Calculated properties

gas-phase ion-pair formation e⁻ + CMe4 → tBu⁺ + CH3⁻ + e⁻, parent molecule: neopentane; PBE0-D3(BJ)//ωB97X-D3(BJ) (remark: not checked against measurements); thermochemical threshold energy at 0 K 10.29 eV
GaP (space group F-43m), C on Ga's site at the antiphase boundary on (110), after sliding sideways from the ideal structure, charge +1; HSE06 on r2SCAN geometries (VASP) (remark: not checked against measurements; the reference site may not be converged); segregation energy (on the site nearest the fault plane, negative if bound) -0.839 eV
gas-phase dissociation BMe(OEt) → BMe + OEt; PBE0-D3(BJ)//ωB97X-D3(BJ) (remark: not checked against measurements; a structure keeps a stray imaginary mode); bond dissociation energy at 0 K 4.78 eV
monoclinic hafnium oxide, carbon in an interstitial position, charge -1, spin 1/2, about C1 symmetry, nucleus: O with 4 Hf at 2.12 to 2.32 Å, 2.64 Å from the atom with the most spin; r2SCAN on HSE06 geometries (remark: this charge is never the stable one; the sign means little, as η is near 1); quadrupole coupling eQVzz/h of ¹⁷O 0.52 MHz
3C-silicon carbide (space group F-43m), yttrium substituting for silicon, charge state -1, free-carrier scattering neglected; HSE06 (partly with r2SCAN force constants) + T-matrix and Boltzmann transport (remark: the same calculation in r2SCAN missed its lab check on dopants that give free carriers; the defect's scattering is probably a little low; may not be converged in the phonon mesh; from a small supercell, whose images affect the defect strongly); lattice thermal conductivity at 300 K (1e17 defects/cm³) 535 W/(m K); lattice thermal conductivity at 300 K (1e18 defects/cm³) 500 W/(m K); lattice thermal conductivity at 300 K (1e19 defects/cm³) 391 W/(m K); lattice thermal conductivity at 300 K (1e20 defects/cm³) 204 W/(m K)
CuAl2 (space group I4/mcm), Ti-C pair (Ti on Al's site and interstitial C), θ phase structure, 96-site supercell; PBEsol on rescaled r2SCAN geometries (remark: not checked against measurements; the interaction reaches far, so further shells and periodic images may matter); binding energy (of the most stable configuration found, positive if they attract) 0.258 eV
SiCl4(ads) → SiCl3(ads) + Cl(ads) on NiSi(111) with mixed Ni/Si termination; optB88-vdW//rev-vdW-DF2 (remark: the same calculation in rev-vdW-DF2 missed its lab check); activation barrier from the adsorbed reactant 0.55 eV; energy of the transition state relative to the gas-phase reactant 0.03 eV
Si(001)-2×1 surface without adsorbates, band of the antisymmetric deformation of SiH3 bonded to Sn (2 modes per cell) at the reacting site after the step SiH4(g) → SiH3* + H* (at the two atoms of one dimer (bare Si and bare Sn)), simulation cell of 2.4 nm²; DFT (PBEsol) (remark: not checked against measurements; the product may have lower forms); infrared intensity (per cell, field normal to the surface) 5.1 km/mol